Calculated properties

Compound  Space group  System  Method  Remark  Result
LaY5Al4(110) surface  No. 123  film 5.0 angstroms in thickness  DFT-PBEsol  doubtful  average DOS within approximately ±0.2 eV of the Fermi level 1.015 states/eV per atom
BaGa5(10-10) surface  No. 191  film 7.9 angstroms in thickness  r2SCAN+SOC  doubtful  average DOS within approximately ±0.2 eV of the Fermi level 0.276 states/eV per atom
Y2NiZn(110) surface  No. 123  film 12.1 angstroms in thickness  DFT-HSE06  -  average DOS within approximately ±0.2 eV of the Fermi level 0.555 states/eV per atom
Hf2MnRh  P4/mmm  (110) surface, 4.5 Å film  PBEsol+SOC  -  average DOS within approximately ±0.2 eV of the Fermi level 1.038 states/eV per atom; largest on-site spin moment 2.085 μ_B; largest magnitude of the atomic orbital moment μ_L 0.016 μ_B
NbW2Mo(110) surface  No. 216  film 11.2 angstroms in thickness  TASK  doubtful  average DOS within approximately ±0.2 eV of the Fermi level 0.571 states/eV per atom
Ta2MnFe  P4/mmm  (110) surface, 8.6 Å film  MGGAC  -  average DOS within approximately ±0.2 eV of the Fermi level 0.735 states/eV per atom; spin polarisation near the Fermi level 15.47 %; largest on-site spin moment 3.266 μ_B
Sr2TcO4  No. 139  -  DFT-PBEsol  -  average DOS within approximately ±0.2 eV of the Fermi level 0.313 states/eV per atom
Sr5Au4Ge(101) surface  No. 123  film 11.0 angstroms in thickness  mTASK  doubtful  average DOS within approximately ±0.2 eV of the Fermi level 0.518 states/eV per atom
Ta4VMo(101) surface  No. 123  film 12.1 angstroms in thickness  DFT-HSE06  -  average DOS within approximately ±0.2 eV of the Fermi level 0.833 states/eV per atom
V4GaGeC2  No. 187  -  DFT (LDA)  -  average DOS within approximately ±0.2 eV of the Fermi level 0.562 states/eV per atom
In2Te  Cmcm  (010) surface, 12.9 Å film  DFT-r2SCAN  -  average DOS within approximately ±0.2 eV of the Fermi level 0.339 states/eV per atom
Mg5Sc4(101) surface  No. 139  film 8.4 angstroms in thickness  DFT-HSE06  -  average DOS within approximately ±0.2 eV of the Fermi level 0.995 states/eV per atom